Simulation summary

HSE06 gives a neutral vacancy on the Sc sublattice (V_Sc) (next to 3 Rh, 1 Sc and 12 Zn) in RhSc3Zn8 (Cm) (36 atoms/cell) an electronic density of states near the Fermi level (within about 0.4 eV) of 0.374 states/eV per atom.
PBEsol predicts that a (001)-oriented Cu3NiPt2 surface (I41/amd) (5.5 Å thick film) has a calculated electronic band gap of 0.0 eV.
HSE06 predicts that the (11-20) surface of In4P3As (R3m) (6.3 Å film) has a calculated electronic band gap of 1.2 eV.
HSE06 predicts that the (101) surface of CaLa2O2 (I4/mmm) (12.0 Å film) (remark: doubtful: it includes the strain energy of another functional's geometry) has an E_surf of 0.6 J/m².
r2SCAN gives Sc2Zr2Ti3MnP4 (Cmm2) a magnetic moment of 0.1 μ_B/atom.
r2SCAN gives a (110)-oriented As2Ni5 surface (Ibam) (10.3 Å thick film) a work function Φ of 4.6 eV.
r2SCAN gives a neutral vacancy on the Cd sublattice (V_Cd) (site 6 of 6) in Cd6SSe2Te3 (Cm) (36-site supercell, all Δμ = 0 relative to the elemental phases) a defect formation enthalpy ΔHf of 3.2 eV.
HSE06 gives Al2Mg3Pd4 (P-3m1) a calculated electronic band gap of 0.0 eV.
HSE06 gives B at the C position (B_C) in C2LiO6Sc (R-3) (on 1 of 8 sublattice sites) a calculated largest spacing between adjacent energy levels near the Fermi level of 4.630 eV, a calculated energy gap between occupied and unoccupied states of 1.334 eV, a net spin magnetisation per cell of 1 μ_B and a maximum site-projected spin moment of 0.242 μ_B.
TM gives the (11-20) surface of TiPo (P63/mmc) (5.6 Å film) a calculated electronic band gap of 0.0 eV.
r2SCAN+rVV10 predicts that the (110) surface of TiO2-II (Pbcn) (10.5 Å film) has an electron affinity (EA) of 4.6 eV. As measured, TiO2 (phase not stated) has an electron affinity of 4.8 eV (single crystal, (110) face, derived from measured work function minus bulk Fermi level depth, UPS and conductivity).
r2SCAN predicts that a (100)-oriented Ba2Bi2Mg surface (Cmc21) (7.5 Å thick film) has a calculated electronic band gap of 0.3 eV.
r2SCAN gives Mn at the Pt position (Mn_Pt) (site 3 of 3) in Pd2Pt5Zn (Pbam) (5% Mn doping) an electronic density of states near the Fermi level (within about 0.4 eV) of 0.965 states/eV per atom, a DOS spin polarization near EF of -1.40 % and a maximum site-projected spin moment of 4.168 μ_B.
PBEsol gives Zn at the Ga position (Zn_Ga) in CoFeGaRh (F-43m) (on 1 of 8 sublattice sites) a net spin magnetisation per cell of 38.35 μ_B and a maximum site-projected spin moment of 3.010 μ_B.
HSE06 gives a (11-20)-oriented HgS2SeZn2 surface (R3m) (3.9 Å thick film) a calculated Eg^dir of 3.243 eV.
LDA predicts that MoSe6TaW (Cm) (remark: doubtful: it includes the strain energy of another functional's geometry) has a formation energy per atom of -0.7 eV per atom.
MS-B86bl gives Se6TaZr2 (R-3) a calculated electronic band gap of 0.0 eV.
HSE06 gives a (100)-oriented AuGa2Pt2 surface (P4/mbm) (7.4 Å thick film) (remark: doubtful: it includes the strain energy of another functional's geometry) an E_surf of 1.3 J/m².
PBEsol gives Ru at the Ti position (Ru_Ti) in ZrGa2-type Al2Ti (on 1 of 12 sublattice sites) a substitutional energy of 0.5 eV.
TM predicts that a (10-10)-oriented Ni2Si6Ti surface (P-3m1) (6.4 Å thick film) has a work function Φ of 4.8 eV.
r2SCAN+SOC gives Mg at the Zn position (Mg_Zn) (9-fold site) in Al7Y3Zn4 (C2/m) (on 1 of 12 sublattice sites) (remark: doubtful: it includes the strain energy of another functional's geometry) a substitutional energy of 0.9 eV.
PBEsol gives diamond (carbon) a G_VRH of 529.6 GPa, a VRH-averaged elastic modulus E of 1143 GPa, an elastic stiffness coefficient c11 of 1074 GPa, an elastic stiffness coefficient c12 of 141.3 GPa, an elastic stiffness coefficient c44 of 576.5 GPa and a Poisson's ratio (Voigt–Reuss–Hill average) of 0.079. Experimentally, C (Fd-3m) has a shear modulus of 532.23 GPa (cubic, 298 K), a Young's modulus of 1141 GPa (diamond, indenter tip), a C11 of 1076 GPa (diamond, single crystal, 293 K, ultrasonic), a C12 of 124 GPa (diamond, single crystal, 298 K, adiabatic), a C44 of 576 GPa (cubic, single crystal) and a Poisson's ratio of 0.07 (diamond, 298 K).
r2SCAN+SOC gives neutral Ir on the Ag site (Ir_Ag) in AgIr3Sc4 (R-3m) (32-site supercell, all Δμ = 0 relative to the elemental phases) (remark: doubtful: it includes the strain energy of another functional's geometry) a defect formation enthalpy ΔHf of -1.4 eV.
LDA predicts that a (100)-oriented Ge2OSc4 surface (I4/mmm) (4.1 Å thick film) has a work function Φ of 3.0 eV.
r2SCAN+D3(BJ) gives a neutral vacancy on the vanadium sublattice (v_V) in Ir7V (Fm-3m) (supercell of 32 atoms, under iridium-rich conditions) (remark: doubtful) a defect formation enthalpy ΔHf of 1.2 eV.
PBEsol gives neutral interstitial O (O_i) in Ba3CaSr2 (Cmmm) (24 atoms/cell) an electronic density of states near the Fermi level (within about 0.4 eV) of 1.338 states/eV per atom.
r2SCAN predicts that Hf2Si2TaZr (Fmm2) has an electronic density of states near the Fermi level (within about 0.2 eV) of 0.397 states/eV per atom.
EAM (force field) gives a (100)-oriented CoFe3 surface (P4/nmm) (4.2 Å thick film) an E_surf of 1.8 J/m².
PET-OMat-S (machine-learned potential) predicts that AuCoS2 (R-3m) has a G_VRH of 40.44 GPa, a VRH-averaged elastic modulus E of 107.6 GPa, an elastic stiffness coefficient c11 of 134.4 GPa, an elastic stiffness coefficient c12 of 65.30 GPa, an elastic stiffness coefficient c13 of 75.01 GPa and an elastic stiffness coefficient c33 of 326.6 GPa.
PBEsol predicts that Ag3Au2Y3 (P-62m) has a bulk modulus of 86 GPa.
PBEsol gives Gd at the Ba position (Gd_Ba) in tetragonal barium peroxide (on 1 of 8 sublattice sites) a net spin magnetisation per cell of 6 μ_B and a maximum site-projected spin moment of 6.694 μ_B.
EAM (force field) predicts that Fe2NiPd (I4/mmm) has a volume per atom of 12 A^3/atom.